First-principles data

Q: What does HISS give for one extra H2O molecule (intact or dissociated into two OH groups) in amorphous In-Ga-Zn-O (In:Ga:Zn = 1:1:4) (at a site beside a void where it rests at charge 0 as two hydroxyls, with O bonded to Zn at 2.11 Å, In at 2.26 Å, and O bonded to Zn at 1.97 Å, Zn at 2.08 Å, Zn at 2.18 Å) (remark: a learned potential made the glass; not checked against measurements, and a related check on crystals missed; one site in one model; includes a lasting rearrangement of the glass)?
A: The energy change on splitting the molecule into two hydroxyl groups is -0.72 eV.

Q: What does HISS give for one added water molecule (whole or as two hydroxyls) in amorphous In-Ga oxide (In:Ga = 2:1) (at a site beside a void where it rests at charge 0 as a whole molecule, with O bonded to In at 2.39 Å) (remark: a learned potential made the glass; not checked against measurements, and a related check on crystals missed; one site in one model)?
A: The energy change on splitting the molecule into two hydroxyl groups is 0.01 eV.

Task: estimate the HISS result for one extra H2O molecule (intact or dissociated into two OH groups) in amorphous In-Ga-Zn-O (In:Ga:Zn = 1:3:2) (at a site beside a void where it rests at charge 0 as two hydroxyls, with O bonded to Zn at 2.09 Å, In at 2.27 Å, In at 2.31 Å, and O bonded to Ga at 2.00 Å, Ga at 2.05 Å) (remark: a learned potential made the glass; not checked against measurements, and a related check on crystals missed; one site in one model).
Answer: energy change on splitting the molecule into two hydroxyl groups 0.09 eV

Q: What does HSE06 give for one added water molecule (whole or as two hydroxyls) in amorphous In-Ga-Zn oxide (In:Ga:Zn = 2:1:1) (at a site beside a void where it rests at charge 0 as two hydroxyls, with O bonded to Zn at 1.97 Å, Zn at 2.04 Å, Ga at 2.08 Å, and O bonded to Zn at 2.01 Å, In at 2.23 Å, In at 2.35 Å) (remark: a learned potential made the glass; not checked against measurements, and a related check on crystals missed; one site in one model; includes a lasting rearrangement of the glass)?
A: The energy change on splitting the molecule into two hydroxyl groups is -1.08 eV.